Calculated properties

RPBE on rescaled rev-vdW-DF2 geometries run on atomic phosphorus occupying a subsurface interstice of aluminum/ruthenium-terminated RuAl(110), 1.3 P nm⁻², minimum-energy site for 2.15 Å ≤ depth ≤ 4.3 Å (remark: the same calculation in rev-vdW-DF2 missed its lab check on pure metals; a host atom moved far off its site; metastable, as a structure with a displaced host atom lies lower) finished: P absorption energy E_abs referenced to gas-phase PH3 − 3/2 H2 (negative values are exothermic) = 1.88 eV, E_rel with respect to P_ads = 3.58 eV
rev-vdW-DF2 run on subsurface interstitial H under the Si/Ti-terminated TiSi(210) surface, axes b < c < a, 1.0 H atoms/nm², most stable site 2.15 to 4.3 Å deep (remark: this method missed its lab check on pure metals) finished: dissociative absorption energy of gaseous H2 per H atom (negative for exothermic uptake) = 0.08 eV, E_rel with respect to H_ads = 0.33 eV
r2SCAN+rVV10 on rescaled rev-vdW-DF2 geometries run on tetragonal MoSi2(110) (Mo/Si-terminated) with B in a subsurface interstitial site, B coverage of 1.9 atoms/nm², most favorable site at most 2.15 Å beneath the surface (remark: the same calculation in rev-vdW-DF2 missed its lab check on pure metals; metastable, as a structure with a displaced host atom lies lower) finished: B absorption energy E_abs referenced to gas-phase BH3 − 3/2 H2 (negative values are exothermic) = -0.21 eV, E_rel with respect to B_ads = 0.07 eV